We ran r2SCAN meta-GGA on SrCdO2 (R-3m) and found that its shear modulus μ is 43 GPa and its modulus of elasticity in tension is 115 GPa. When Li2Ni9Si3O16 (Cm) is calculated with r2SCAN meta-GGA, the shear modulus μ is 100 GPa and the modulus of elasticity in tension is 258 GPa. We ran r²SCAN+rVV10 on SiAs (C2/m) (no spin) and found that its shear modulus μ is 19.2 GPa and its modulus of elasticity in tension is 48.2 GPa. When CsI2Cl5 (P21/m) is calculated with r²SCAN+rVV10, the shear modulus μ is 5.3 GPa and the modulus of elasticity in tension is 14 GPa. When CsErO2 (I-42d) is calculated with r2SCAN meta-GGA, the shear modulus μ is 15 GPa and the modulus of elasticity in tension is 40 GPa. We ran DFT-LDA on Sc8Co7Rh (Pm-3m) and found that its shear modulus μ is 60 GPa and its modulus of elasticity in tension is 158 GPa. When AgPd4O5 (P42/m) is calculated with r2SCAN meta-GGA, the shear modulus μ is 28 GPa and the modulus of elasticity in tension is 78 GPa. When LiBeSb (R3m) is calculated with r²SCAN+rVV10, the shear modulus μ is 53 GPa and the modulus of elasticity in tension is 123 GPa. We ran r2SCAN meta-GGA on WC-type ZrS (P-6m2) and found that its shear modulus μ is 92 GPa and its modulus of elasticity in tension is 229 GPa. We ran r2SCAN meta-GGA on ThNiSn (F-43m) and found that its shear modulus μ is 53 GPa and its modulus of elasticity in tension is 136 GPa. We ran r²SCAN+D4 on Bi2AlTe3 (P-3m1) and found that its shear modulus μ is 12 GPa and its modulus of elasticity in tension is 31 GPa. We ran DFT (PBEsol) on LuPd2Ag2 (Cmmm) and found that its shear modulus μ is 59 GPa and its modulus of elasticity in tension is 155 GPa. When Hf2Al3C4 (P63/mmc) is calculated with r2SCAN meta-GGA, the shear modulus μ is 169 GPa and the modulus of elasticity in tension is 398 GPa. When Ga2Al2SnO8 (C2/m) is calculated with r2SCAN meta-GGA, the shear modulus μ is 85 GPa and the modulus of elasticity in tension is 218 GPa. We ran r²SCAN+D4 on TiBr2 (P63/mmc) and found that its shear modulus μ is 15 GPa and its modulus of elasticity in tension is 37 GPa. We ran r2SCAN meta-GGA on ThFe4Sb12 (Im-3) and found that its shear modulus μ is 71 GPa and its modulus of elasticity in tension is 173 GPa. When CaAg5 (P6/mmm) is calculated with r2SCAN meta-GGA, the shear modulus μ is 29 GPa and the modulus of elasticity in tension is 76 GPa. We ran r2SCAN meta-GGA on HgIn2Se4 (I-42m) and found that its shear modulus μ is 16 GPa and its modulus of elasticity in tension is 40 GPa. We ran DFT (PBEsol) on Sc7As5Te2 (R-3m) and found that its shear modulus μ is 55 GPa and its modulus of elasticity in tension is 137 GPa. We ran r2SCAN meta-GGA on YScSi2O4N2 (Pbca) and found that its shear modulus μ is 94 GPa and its modulus of elasticity in tension is 235 GPa. When Y2CrTaO7 (Imma) is calculated with r²SCAN+U, the shear modulus μ is 111 GPa and the modulus of elasticity in tension is 280 GPa. We ran r²SCAN+rVV10 on ScOI (Pmmn) and found that its shear modulus μ is 25 GPa and its modulus of elasticity in tension is 61 GPa. We ran r²SCAN+rVV10 on ordered Mg0.2Zn0.8S (I-4) and found that its shear modulus μ is 31 GPa and its modulus of elasticity in tension is 82 GPa. When Cr2TiO5 (C2/c) is calculated with r²SCAN+U, the shear modulus μ is 112 GPa and the modulus of elasticity in tension is 284 GPa. We ran r²SCAN+rVV10 on HfPtSb (F-43m) and found that its shear modulus μ is 6 GPa and its modulus of elasticity in tension is 18 GPa. We ran r2SCAN meta-GGA on Tb3Cu3Sb4 (I-43d) and found that its shear modulus μ is 56 GPa and its modulus of elasticity in tension is 137 GPa. When CdGaAsS (Pmn21) is calculated with r²SCAN+rVV10, the shear modulus μ is 29 GPa and the modulus of elasticity in tension is 75 GPa. We ran r2SCAN meta-GGA on KNa2PO4 (P21/c) and found that its shear modulus μ is 22 GPa and its modulus of elasticity in tension is 56 GPa. We ran r2SCAN meta-GGA on ZnHf2S4 (Fd-3m) and found that its shear modulus μ is 32 GPa and its modulus of elasticity in tension is 87 GPa. In experiments on HfN (Fm-3m), the shear modulus is 141 GPa (isotropic average) and the Young's modulus is 420 GPa (ceramic, 298 K, stoichiometric, porosity unknown). When HfN (P63/mmc) is calculated with r2SCAN meta-GGA, the shear modulus μ is 174 GPa and the modulus of elasticity in tension is 432 GPa. We ran r2SCAN meta-GGA on Nb2InN (P63/mmc) and found that its shear modulus μ is 73 GPa and its modulus of elasticity in tension is 191 GPa. When ZnB4N4 (P-3m1) is calculated with r2SCAN meta-GGA, the shear modulus μ is 80 GPa and the modulus of elasticity in tension is 195 GPa.